RPBE predicts that interfacial Si in the Ir(111)/Ta-TaN(0001) coincidence interface (Ta-terminated TaN, WC structure type) (one solute atom per 1.02 nm², matched at 16:13 surface cells, rotated by 13.9°, TaN strained by 2.7% and 2.7%) (remark: the same calculation in r2SCAN missed its lab check; an idealized interface, with no sites tried inside the TaN; the conductor would break within itself first) has a free-surface minus interface segregation energy per solute atom (Rice-Wang, negative = embrittling), with the solute on the Ir fracture surface of -0.67 eV.
HSE06 hybrid DFT gives ZrRe2 (space group P63/mmc) (r2SCAN structure) a (ρ₀λ)_a, constant mean free path of 12.9 ×10⁻¹⁶ Ω m², a ρ₀λ product along c (constant mean free path approximation) of 10.5 ×10⁻¹⁶ Ω m² and a resistivity-mean free path product ρλ in the constant-λ approximation (from the orientationally averaged conductivity) of 12.0 ×10⁻¹⁶ Ω m².
ωB97M-V//ωB97X-D3(BJ) predicts that the dissociation of NHBr into NH and Br in the gas phase (remark: not checked against measurements) has a dissociation energy at 0 K of 2.09 eV.
detailed balance with unit sticking on RPBE//rev-vdW-DF2 predicts that MoO2 adsorbed on Mo/Si-terminated tetragonal MoSi2(110) (remark: the same calculation in rev-vdW-DF2 missed its lab check on binding energies) has a log10 of the rate constant for desorption in s⁻¹ at 200 °C of -26.0, a log10 of the rate constant for desorption in s⁻¹ at 300 °C of -18.4 and a log10 of the rate constant for desorption in s⁻¹ at 400 °C of -13.0.
r2SCAN+rVV10 predicts that a C atom (in C2H6N; bonded to 3 H and N; one of 2 alike) of the adsorbed product of the step SiMe3(NMe2) → SiMe3* + NMe2* on bare β-Ga2O3(010) (coverage 0.73 per nm²) (remark: the surface is metastable, as it has a lower form; the product may have lower forms) has a smallest bonded C–H distance of 1.09 angstrom, a largest bond length d(C–H) of 1.10 angstrom, a C-N bond distance of 1.49 angstrom and a z coordinate relative to the highest non-hydrogen atom of the slab without adsorbate of 2.1 angstrom.
PBE0-D3(BJ)/SMD//B3LYP-D4 gives the aqueous cleavage of the Si-O bond of SiF-O at a corner of the cage Si4O6, whose other corners bear H (a cluster model of SiO2) by H3PO4 (3 further explicit waters, etchant at 1 mol/L, associative path) (remark: this method missed its lab check) a G(reactant complex) − G(separated reactants) at 25 °C of 30.2 kJ mol⁻¹, a G_rel of the 1st TS (forming Si–O bond, 25 °C, zero at separated reactants) of 37.5 kJ mol⁻¹, a ΔG of the first intermediate (adduct) vs. separated reactants at 25 °C of 21.6 kJ mol⁻¹, a Gibbs free energy of TS2 (Si–O bond formation) relative to the separated reactants at 25 °C of 32.2 kJ mol⁻¹, a second-intermediate free energy referenced to the free reactants (adduct, 25 °C) of 12.9 kJ mol⁻¹ and an Int3 adduct free energy vs. free reactants (25 °C) of 22.1 kJ mol⁻¹.
LAK ΔSCF on r2SCAN geometries gives an O atom (neighbours Ga at 1.83 Å (which has 4 O), Ga at 1.85 Å (4 O), In at 2.18 Å (5 O), In at 2.40 Å (6 O); 2.96 Å from the defect) at interstitial H (charge -1; as H on metal; nearest metals Ga at 1.6 Å, In at 2.9 Å, Zn at 2.9 Å, In at 3.1 Å and Zn at 3.1 Å) in low-density amorphous structure of InGaZnO₄ at 4.75 grams per cubic centimetre (remark: not checked against measurements; a learned potential made the glass; the structure isn't a minimum in HSE06; usually not the lowest form at this charge; includes a lasting rearrangement of the glass; without the cell's charged background, about 0.2 eV higher per unit of positive charge) an O 1s core-level binding energy shift relative to the O average in the defect-free film of 0.00 eV.
optB88-vdW//r2SCAN+rVV10 predicts that the reaction Ru(dmbd)(CO)3 → Ru(dmbd)(CO)2* + CO* (Ru(dmbd)(CO)3 = tricarbonyl(2,3-dimethylbutadiene)ruthenium) at a full inhibitor layer of aniline (bound by aniline → C6H6N* + ½ H2; 1.9 per nm²) on bare Ru(0001) (1.57 nm² cell) (remark: not checked against measurements; the top may be a constrained point on the way into the layer) has a transition-state energy relative to the separated reactants of -0.53 eV.
r2SCAN+rVV10 gives wurtzite GaN ((0001) film at -2% biaxial strain, lowest unconstrained path found for polarization reversal in 48 formula units) (remark: not checked against measurements) a ferroelectric switching energy barrier of 141.5 meV per formula unit.
RPBE//rev-vdW-DF2 predicts that the reaction Co(Me-amd)2* → Co(CH3NC(CH3)NCH2)(Me-amd)* + H* on Co/Si-terminated CoSi(100) precovered with 6.4 Cl per nm² (1.56 nm² cell, Me-amd: N,N'-dimethylacetamidinate) (remark: the reactant is unbound in this method, so this means little) has a reaction barrier measured from the adsorbed reactant of 0.93 eV.
ωB97M-V//ωB97X-D3(BJ) gives gaseous SnCl4(SMe2) (name: tetrachloro(dimethyl sulfide)tin) a Cl 3p weight in the excess-electron MO of the relaxed anion of 43 %, a Sn 5s weight in the excess-electron MO of the relaxed anion of 36 %, a Sn 5p weight in the excess-electron MO of the relaxed anion of 9 %, a S 3p weight in the excess-electron MO of the relaxed anion of 6 % and a r_rms (added-electron orbital, anion at its optimized geometry) of 2.4 angstrom.
HISS gives interstitial O in amorphous In-Zn oxide (In:Zn = 2:1) (at a site where it rests at charge 0 as a peroxide ion, with O bonded to Zn at 2.03 Å, In at 2.18 Å, Zn at 2.44 Å, and O bonded to Zn at 2.09 Å, In at 2.28 Å, In at 2.56 Å) (remark: a learned potential made the glass; not checked against measurements, and a related check on crystals missed; a single hole may be bound too weakly; one site in one model) a (0/-) CTL below the CBM of 0.23 eV, a (-/2-) CTL below the CBM of 1.18 eV, a (0/-) CTL above the VBM of 2.60 eV and a (-/2-) CTL above the VBM of 1.66 eV.
DFT (PBEsol) predicts that the band of the C-C stretch of CH bonded to C and Si (one mode per cell) at the reacting site after the step C2H2(g) → C2H2* (at the two atoms of one dimer (bare Si and bare Si)) on otherwise H-covered 3C-SiC(001)-2×1 (1.5 nm² cell) (remark: not checked against measurements; the product may have lower forms) has a per-cell infrared absorption intensity for light polarized normal to the surface of 0.2 km/mol.
PBE0-D3(BJ)//ωB97X-D3(BJ) predicts that the gas-phase ion-pair formation e⁻ + AlMe(hfac) → Al(hfac)⁻ + CH3⁺ + e⁻ (hfac: hexafluoroacetylacetonato) (remark: not checked against measurements) has a reaction threshold energy from thermochemistry at 0 K of 10.73 eV.
PBEsol ΔSCF on r2SCAN geometries predicts that the boron–vacancy complex (B_Si–V_O) in alpha-quartz O₂Si (space group P3₂21) (charge +1, atom: O with 1 B at 1.35 Å and 1 Si at 1.60 Å, 1.4 Å from the defect) (remark: such values missed their lab check; an unsure alignment) has an O 1s XPS chemical shift relative to the defect-free host of 0.70 eV.
harmonic transition-state theory on RPBE//rev-vdW-DF2 predicts that the reaction Al(hfac)(CH3)2* → Al(CH3)2* + hfac* on Rh(111) (hfac: hexafluoroacetylacetonate) (remark: DFT didn't follow the whole path) has a log10 of the reverse rate constant in s⁻¹ at 300 °C, per site at unit coverages of 10.3 and a common logarithm of the reaction probability per molecule striking the surface from the gas at 300 °C of -16.8.
DD-PBE0 on HSE06 geometries predicts that the gold–oxygen complex (Au_Si–Oᵢ) in Si (charge 0, spin 1/2, about Cs symmetry, nucleus: Si with 3 Si at 2.33 to 2.36 Å and 1 Au at 2.42 Å, with the most spin, mean of 2 alike) has a spin-up minus spin-down electron count in the atom's Voronoi cell of 0.167 electrons.
one-shot HSE06 on r2SCAN+rVV10 orbitals and geometries predicts that a freestanding (101)-oriented tetragonal HfO₂ (P42/nmc) thin film with a thickness of 6 cation layers (indexed on a 3.6 × 3.6 × 5.2 Å cell, bare, doped with 1 Ti for Hf per 45 Å² cell, dopants in the second cation layer) (remark: the same calculation in r2SCAN+rVV10 missed its lab check; the doped film is only metastable) has an energy of Ti segregation from the film's central layers (negative if exothermic) of -0.133 eV per Ti.
binary-encounter-Bethe (BEB) theory on Hartree-Fock orbitals with an ωB97M-V threshold predicts that gaseous AlH2(OSiMe3) (name: dihydrido(trimethylsiloxo)aluminium) (remark: not checked against measurements) has an ionization rate constant K_iz for Maxwellian electrons at T_e = 2 eV of 2.8e-16 m³/s, an ionization rate constant K_iz for Maxwellian electrons at T_e = 3 eV of 2.6e-15 m³/s, an ionization rate constant K_iz for Maxwellian electrons at T_e = 5 eV of 2e-14 m³/s and an ionization rate constant K_iz for Maxwellian electrons at T_e = 10 eV of 1.1e-13 m³/s.
r2SCAN+rVV10 gives bis(ethylcyclopentadienyl)ruthenium adsorbed on a full inhibitor layer of pivalic acid (bound by tBuCOOH → C5H9O2* + ½ H2; 3.4 per nm²) on bare copper(111) (1.48 nm² cell) (remark: not checked against measurements) a molecular E_ads, negative for exothermic adsorption of -0.55 eV.
HSE06 ΔSCF on r2SCAN+rVV10 geometries predicts that an N atom (in C4H12NSi; bonded to 2 C and Si, and to Al of the surface) of reacted SiH3(NEt2) (split into C4H12NSi (on Al and O) and H (on Al)) on pristine (0001) facet of α-phase Al₂O₃ (coverage 0.73 per nm²) (remark: not checked against measurements; other products may be lower) has a core-level N 1s binding-energy shift (relative to N bonded to 2 C and Si in gaseous SiH3(NEt2)) of 0.55 eV.
r2SCAN + Boltzmann transport with a constant mean free path predicts that L10 CdPd (r2SCAN structure) (remark: not checked against measurements) has an orbital magnetoresistance with the field perpendicular to the current (three-axis average, field × mean free path = 100 T nm) of 0.84 %, an orbital magnetoresistance with the field perpendicular to the current (three-axis average, field × mean free path = 1000 T nm) of 22 %, a longitudinal orbital magnetoresistance Δρ/ρ at Bℓ = 100 T nm, averaged over three axes of 0.14 % and a longitudinal orbital magnetoresistance Δρ/ρ at Bℓ = 1000 T nm, averaged over three axes of 3.0 %.
LAK gives F doping on the O site in an amorphous HfO₂ capacitor stack with Pt(111) electrodes on both sides (9.0 Å from the electrode's outer plane at interface 1, in the amorphous HfO2, at a site bonded to 4 Hf, 9.9×10¹³ per cm²) (remark: one site in one model; the charge is unsure; run without spin) a charge state of the defect when the electrode sets the Fermi level of 1 e.
r2SCAN + transition-state theory with r2SCAN vibrations gives Al on Cu's site paired with one Cu vacancy in CuAl2 (space group I4/mcm) (remark: this method missed its lab check on diffusion in compounds) a log10 of the basal-plane defect diffusion coefficient in cm²/s at 300 °C of -15.3.